According to HSE06 on r2SCAN geometries, a Ga atom (bonded to 5 O at 1.85 to 2.33 Å) in amorphous indium gallium zinc oxide with an atomic ratio of In:Ga:Zn = 2:3:1 (quenched, defect-free, sample ID 4) (remark: such values missed their lab check; a learned potential made the glass; the sign means little, as η is near 1) has a quadrupole interaction constant C_Q of the ⁷¹Ga nucleus of -16.5 MHz.
According to LC-ωPBE-D3(BJ)/SMD//B3LYP-D4, cleavage of Si-O in Si(CF<sub>3</sub>)(OH)<sub>2</sub>-OSiH<sub>3</sub> by HF in water, Si(CF<sub>3</sub>)(OH)<sub>2</sub>-OSiH<sub>3</sub> being a cluster model of either a low-k film or a silane monolayer (3 additional explicit water molecules, 1 M etchant, associative mechanism) (remark: this method missed its lab check; the change with temperature is unreliable) has a log10(k<sub>Eyring</sub>/s⁻¹) per bond at 80 °C with 1 mol/L etchant of 6.4.